First-principles data

* Ti5Co2Zn4 in No. 55: r2SCAN meta-GGA nearest neighbours (Ti–Co) 2.38 Å, nearest neighbours (Co–Zn) 2.59 Å, nearest neighbours (Ti–Zn) 2.74 Å
* Sc8GeP3Te4 in No. 166: r2SCAN meta-GGA nearest neighbours (Sc–P) 2.65 Å, nearest neighbours (Sc–Ge) 2.68 Å, nearest neighbours (Sc–Te) 2.96 Å
* La2Cu3ZnGe4 in No. 115: r2SCAN meta-GGA nearest neighbours (Cu–Ge) 2.43 Å, nearest neighbours (Zn–Ge) 2.54 Å, nearest neighbours (La–Ge) 3.23 Å
* Ti6AuGa5 in No. 71: r2SCAN meta-GGA nearest neighbours (Au–Ga) 2.75 Å, nearest neighbours (Ti–Ga) 2.75 Å
* Ac2Zn6Si3 in No. 189: r2SCAN meta-GGA nearest neighbours (Zn–Zn) 2.49 Å, nearest neighbours (Zn–Si) 2.51 Å, nearest neighbours (Ac–Si) 3.24 Å
* SrPdZn11 in No. 12: r2SCAN meta-GGA nearest neighbours (Pd–Zn) 2.55 Å, nearest neighbours (Zn–Zn) 2.55 Å, nearest neighbours (Sr–Zn) 3.22 Å
* TaSe2 in No. 166: r²SCAN+rVV10 nearest neighbours (Ta–Se) 2.59 Å
* K2ThPuSe4 in P2/m: r²SCAN+rVV10 nearest neighbours (Th–Se) 2.91 Å, nearest neighbours (Pu–Se) 2.99 Å, nearest neighbours (K–Se) 3.26 Å
* SrGa3Al in No. 107: r2SCAN meta-GGA nearest neighbours (Ga–Al) 2.55 Å, nearest neighbours (Sr–Ga) 3.37 Å
* SrLaPd2Sb2 in No. 164: r²SCAN+rVV10 nearest neighbours (Pd–Sb) 2.63 Å, nearest neighbours (La–Pd) 3.36 Å, nearest neighbours (Sr–Sb) 3.46 Å
* Rb2CO3 in No. 14: r2SCAN meta-GGA nearest neighbours (C–O) 1.29 Å, nearest neighbours (Rb–O) 2.78 Å
* MgAgP in F-43m: r2SCAN meta-GGA nearest neighbours (Ag–P) 2.64 Å, nearest neighbours (Mg–P) 2.64 Å
* TlWF6 in No. 2: r²SCAN+U nearest neighbours (W–F) 1.89 Å, nearest neighbours (Tl–F) 2.95 Å
* Ba2PtZn6 in No. 164: r2SCAN meta-GGA nearest neighbours (Pt–Zn) 2.59 Å, nearest neighbours (Ba–Zn) 3.31 Å
* CaY5As6 in C2/m: r²SCAN+rVV10 nearest neighbours (Y–As) 2.87 Å, nearest neighbours (Ca–As) 2.95 Å
* NbAl12 in Im-3: r2SCAN meta-GGA nearest neighbours (Nb–Al) 2.75 Å
* RbErZnS3 in No. 63: r²SCAN+rVV10 nearest neighbours (Zn–S) 2.29 Å, nearest neighbours (Er–S) 2.71 Å, nearest neighbours (Rb–S) 3.33 Å
* Na3Bi2UTe6 in No. 12: r²SCAN+rVV10 nearest neighbours (Bi–Te) 3.14 Å, nearest neighbours (U–Te) 3.18 Å, nearest neighbours (Na–Te) 3.19 Å
* ordered BaSe0.75S0.25 in No. 47: r²SCAN+rVV10 nearest neighbours (Ba–S) 3.23 Å, nearest neighbours (Ba–Se) 3.27 Å
* ordered SrSe0.5S0.5 in No. 123: r²SCAN+rVV10 nearest neighbours (Sr–S) 3.07 Å, nearest neighbours (Sr–Se) 3.07 Å
* Ba3Mg7Pt4 in No. 12: r2SCAN meta-GGA nearest neighbours (Mg–Pt) 2.69 Å, nearest neighbours (Ba–Pt) 3.23 Å
* YTaGe in No. 139: r2SCAN meta-GGA nearest neighbours (Ta–Ge) 2.79 Å, nearest neighbours (Y–Ge) 2.95 Å
* LaCo3Ga2 in P6/mmm: r2SCAN meta-GGA nearest neighbours (Co–Ga) 2.45 Å, nearest neighbours (La–Ga) 3.11 Å
* Rb2PoBr6 in No. 87: r²SCAN+rVV10 nearest neighbours (Po–Br) 2.76 Å, nearest neighbours (Rb–Br) 3.55 Å